Simulation summary

Formula & Space group & Method & Remark & Formation energy per atom [eV atom⁻¹] & lab value \\
\hline
Mg3Hg & P63/mmc & r²SCAN & doubtful: it includes the strain energy of another functional's geometry & -0.16 & Mg3Hg (phase not stated): formation enthalpy -84.5 kJ/mol (298 K, Knudsen effusion mass spectrometry) \\
rhombohedral Li2NbO6V & R-3 & r²SCAN & doubtful: it includes the strain energy of another functional's geometry & -2.54 & - \\
hexagonal RuSiW & P-62m & r2SCAN+rVV10 & doubtful: it includes the strain energy of another functional's geometry & -0.21 & - \\
TaHfSi2 & P21/m & GGA-PBEsol & - & -0.68 & - \\